Calculated properties

Task: estimate the RPBE//r²SCAN+rVV10 result for the reaction Zr(NMe2)3* + F* + Ga(NMe2)3(g) → Zr(NMe2)4* + GaF(NMe2)2(g) at a top Zr atom (originally bonded to 6 F; already out on the surface, 6.4 Å from its lattice site) on F-terminated m-ZrO₂(1̄11) (18.0 F nm⁻²) (in a rebuilt form of the surface, 1.33 nm² cell) (remark: not checked against measurements; includes a rearrangement of the surface; the surface has many rebuilt forms, and lower ones may exist; the surface is metastable, as it has a lower form).
Answer: reaction energy of the ligand's uptake 2.06 eV

Q: What does r²SCAN molecular dynamics give for the recoil ejection of Ti from the surface of pristine TiN(100) after an uptake of 8.4 O atoms nm⁻² (kick along the outward normal to the Ti atom, which has 1 Ti-N and 4 Ti-O bonds to the surface and lies 0.25 Å below the highest atom, 0.71 nm² cell at 0 K, one trajectory after a recoil of 19.31 eV)?
A: The rise of the Ti (at 6.19 fs) is 0.54 Å, the rise of the Ti (at 12.76 fs) is 1.08 Å, the rise of the Ti (at 18.77 fs) is 1.52 Å, the rise of the Ti (at 27.25 fs) is 2.05 Å, the rise of the Ti (at 37.78 fs) is 2.58 Å and the rise of the Ti (at 48.25 fs) is 3.02 Å.

Q: What does rev-vdW-DF2//r²SCAN+rVV10 give for the reaction GaBr* + F* + HBr(g) → GaBr2* + HF(g) at a top Ga atom (originally bonded to 3 N and 3 F) on GaN(0001) with 3 F per 4 outermost Ga atoms (1.40 nm² cell) (remark: not checked against measurements; a state may be metastable; the polar slab has an unscreened field)?
A: The reaction energy of the ligand's uptake is -0.57 eV.

Task: estimate the r²SCAN result for a La-for-Ni substitution in NiSi [Pnma, no. 62] (rich limits set by the pure elements or spontaneous vacancies, ignoring other compounds) (remark: not checked against measurements).
Answer: solution energy (Ni-rich, La from bulk La) 4.91 eV and solution energy (Si-rich, La from bulk La) 3.97 eV

Q: What does DLPNO-CCSD(T)/CBS//B3LYP-D4 plus ωB97M-V/SMD solvation give for the Ge–Si oxidation reaction between HO₂⁻ and the GeH₂F–SiH₃ molecular cluster model of SiGe in aqueous solution (3 further explicit waters, etchant at 1 mol/L, an alternative to the lowest path found, multistep oxidation) (remark: this method missed its lab check; rough, as a constrained structure stands in for a saddle; the vibrations don't confirm a saddle; ωB97M-V's barriers for Ge and SiGe are far above those from measured etch rates)?
A: The Gibbs energy barrier at 25 °C (largest rise from the reactants or any minimum reached first) is 34.9 kJ/mol.

Q: What does B3LYP-D4/C-PCM give for the Ge-Ge bond scission of the Ge model cluster GeH₂(OH)-GeH₃ by F⁻ in the presence of NH₄⁺ in water (3 further explicit waters, etchant at 1 mol/L, its parts already together, associative path) (remark: this method missed its lab check; ωB97M-V's barriers for Ge and SiGe are far above those from measured etch rates)?
A: The Gibbs energy rise at 25 °C (between the two points that set ωB97M-V's barrier) is 130.4 kJ/mol.

Q: What does LC-ωPBE-D3(BJ)/SMD//B3LYP-D4 give for the reaction of H₃PO₄ with WO₂(OH)–OWO₂OH (model compound for WO₃) that cleaves the W–O linkage in aqueous solution (6 further explicit waters, etchant at 1 mol/L, a path on which the metal first binds the new group) (remark: this method missed its lab check; the vibrations don't confirm a saddle; includes the metal's uptake of water; the metal may hold too few waters; forms with a further bridge, which can be much lower, were left out)?
A: The Gibbs energy of the second transition state relative to the separated reactants (W-O breaks, 25 °C) is -27.5 kJ/mol.

Q: What does DD-r²SCAN give for a Pt-for-In substitution in zinc-blende InP (net spin 2 μB at charge +1 and 3 μB at charge 0) (remark: the spin is unsure; such values missed their lab check)?
A: The relaxation energy (charge +1, from the geometry of charge 0) is 0.12 eV, the Huang Rhys factor (charge +1, from the geometry of charge 0) is 7.4, the effective phonon energy (charge +1, along the +1/0 configuration coordinate) is 13 meV, the relaxation energy (charge 0, from the geometry of charge +1) is 0.14 eV, the Huang Rhys factor (charge 0, from the geometry of charge +1) is 8.1 and the effective phonon energy (charge 0, along the +1/0 configuration coordinate) is 15 meV.

Task: estimate the rev-vdW-DF2//r²SCAN+rVV10 result for the reaction O-AlEt2* + H2O → O-AlEt(OH)* + C2H6 (co-reactant's ligand exchange; following O-H* + AlEt3 → O-AlEt2* + C2H6; the grafted Al is bonded to one O and one OH of the surface) on hydroxylated hexagonal La2O3(0001), with 10.0 OH per nm² (1.20 nm² cell) (remark: r2SCAN+rVV10 missed its lab check on barriers; a higher saddle may lie on the way; the barrier may be largely the molecule's release from another site; the saddle covers only a later part of the step; the saddle covers only part of the step).
Answer: reverse barrier (from the adsorbed products) 2.06 eV

Q: What does r²SCAN ΔSCF on r²SCAN+rVV10 geometries give for an O atom (in C9H24N3O3Zr; bonded to 2 O) of the adsorbed product of the step O-Zr(NEtMe)3* + O3 → O-Zr(NEtMe)2(NMeCHMe-OOOH)* (earlier: Zr(NEtMe)4 binds at O-H and loses NEtMe as HNEtMe) on SiO₂(101) (α-cristobalite, single SiOH: 4.9 nm⁻²) (coverage 0.61 per nm²) (remark: not checked against measurements; the product may have lower forms; less sure, as electrons probably drifted into a level that the hole pulls down)?
A: The core-level O 1s binding-energy shift (relative to O bonded to 2 O in gaseous O3) is -7.07 eV and the final-state (screening) part of the O 1s shift (relative to O bonded to 2 O in gaseous O3) is -2.67 eV.

Task: estimate the RPBE//rev-vdW-DF2 result for SiH₂Cl₂ on Me-amd-precovered Co/Si-terminated CoSi(100) (3.2 Me-amd/nm²) (1.56 nm² cell, Me-amd: N,N'-dimethylacetamidinate) (remark: the same calculation in rev-vdW-DF2 missed its lab check on clean surfaces; it may split as it lands; an adsorbed state may be short-lived; the layer has a lower arrangement that the search missed; the clean surface's cell may differ in width; it binds differently on the clean surface).
Answer: change in adsorption energy from the clean surface (positive if weaker) 0.94 eV

Task: estimate the RPBE//rev-vdW-DF2 result for the reaction SiH2Cl2* → SiHCl2* + H* on Si-terminated tetragonal WSi2(112) precovered with 12.9 O per nm² (1.24 nm² cell) (remark: the surface itself rearranges; the barrier may be too high, as the path starts above the reactants' lowest state; the layer rearranges into a higher form than its reference, and a lower one may exist; may include a further rebuilding of the surface).
Answer: reverse activation barrier from the separately adsorbed products 2.20 eV

Q: What does rev-vdW-DF2 give for atomic nitrogen incorporated interstitially just below the Al-terminated (110) facet of Al₃Ti (the most weakly bound atom of an adsorbed layer of 5.7 N atoms/nm² (4 per cell), with the others left on the surface, most stable site 2.15 to 5 Å deep)?
A: The vibrational frequency of N in the fixed host (lowest of three modes) is 300 cm⁻¹, the vibrational frequency of N in the fixed host (middle of three modes) is 504 cm⁻¹ and the vibrational frequency of N in the fixed host (highest of three modes) is 581 cm⁻¹.

Q: What does HSE06 ΔSCF on r²SCAN+rVV10 geometries give for an S atom (bonded to H and C, and to Zr of the surface) of intact adsorbed PhSH on hydroxylated monoclinic ZrO2(-111), with 4.5 bridging OH per nm² (coverage 0.75 per nm²) (remark: not checked against measurements; at best metastable, as a reacted form is lower)?
A: The core-level S 2p3/2 binding-energy shift (relative to S bonded to H and C in gaseous PhSH) is -0.52 eV.

Task: estimate the PBEsol ΔSCF on r²SCAN geometries result for a N–Al defect pair (N(B)–Al(B)) in h-BN [P6₃/mmc, no. 194] (at the measured lattice, charge +2, atom: Al with 4 N at 1.74 to 1.99 Å, part of the defect) (remark: such values missed their lab check, which had only other elements).
Answer: core-level Al 2p binding-energy shift (relative to Al on B's site at charge 0) 2.46 eV

Task: estimate the rev-vdW-DF2 result for Al(N(CH₃)₂)I* → Al(N(CH₃)₂)* + I* on the Al-terminated D0_23-ZrAl₃(110) surface (remark: this method puts whole depositions too far uphill).
Answer: reaction energy (each species adsorbed separately) 0.33 eV

Task: estimate the HSE06 result for a H–As defect pair (Hᵢ–As(C)) in C [Fd3̄m, no. 227] (net spin 0 μB at charge +2 and 1 μB at charge +1) (remark: the pair isn't bound at some charges; such values missed their lab check).
Answer: relaxation energy (charge +2, from the geometry of charge +1) 0.50 eV and relaxation energy (charge +1, from the geometry of charge +2) 2.35 eV

Task: estimate the RPBE ΔSCF on r²SCAN+rVV10 geometries result for a Cl atom (in Cl3Si; bonded to Si; one of 3 alike) of the adsorbed product of the step SiCl4 → SiCl3* + Cl* on Al(111) (clean surface) (coverage 0.91 per nm²) (remark: its lab check passed, but had no case like this; the product may have lower forms).
Answer: core-level Cl 2p3/2 binding energy (from the Fermi level, calibrated to one measured line) 199.24 eV

Q: What does r²SCAN give for Al at an interstitial site in corundum-type Ga₂O₃ (charge +3)?
A: The on-site force constant of Al (softest direction) is 19.5 eV/Å², the on-site force constant of Al (intermediate direction) is 19.5 eV/Å² and the on-site force constant of Al (stiffest direction) is 33.2 eV/Å².

Q: What does harmonic transition-state theory on RPBE//rev-vdW-DF2 give for the reaction Al(EtCp)(CH3)* → Al(CH3)* + (EtCp)* on Al/Ru-terminated RuAl(110)?
A: The log10 of the backward rate constant in s⁻¹ (300 °C, per site at unit coverages) is 6.7.

Q: What does ωB97M(2) with measured sublimation enthalpies give for the Pt(PF₃)₄/H₂O₂ process for Pt, Pt(PF₃)₄(g) + 4 H₂O₂(g) → Pt(s) + 4 POF₃(g) + 4 H₂O(g) (remark: the same calculation in ωB97M-V missed its lab check)?
A: The reaction enthalpy at 298 K is -14.49 eV.

Q: What does PBEsol (partly with r²SCAN force constants) + T-matrix and Boltzmann transport give for Cu at an interstitial site in diamond cubic Si [Fd3̄m, no. 227] (neutral, 1 unpaired electron, 1e20 defects/cm³) (remark: the same calculation in r2SCAN missed its lab check; leaves out scattering by the defect's spin or reorientation; sensitive to a small gap between the defect's levels)?
A: The reduction of the lattice thermal conductivity at 300 K is 51 % and the added thermal resistivity at 300 K is 7.8 m K/kW.

Q: What does rev-vdW-DF2 give for the reaction SiH3N(CH3)2* → SiH2N(CH3)2* + H* on Si-terminated IrSi(011) (axes b < a < c) precovered with 3.8 N(CH3)2 per nm² (1.57 nm² cell) (remark: this method missed its lab check on clean surfaces' barriers; the layer rearranges into a higher form than its reference, and a lower one may exist; it may split as it lands)?
A: The activation barrier from the adsorbed reactant is 0.29 eV.

Task: estimate the r²SCAN with a full core hole result for the mean spectrum of 8 random O atoms in non-crystalline In–Ga–Zn oxide with [In]:[Ga]:[Zn] = 2:3:1 (defect-free, quenched sample 7, 1 eV broadening, energy scale calibrated to ZnO's measured peak) (remark: not checked against measurements; a learned potential made the glass).
Answer: peak cross-section of the O K-edge absorption (1st of 2 peaks) 0.99 Mb and peak cross-section of the O K-edge absorption (2nd of 2 peaks) 0.90 Mb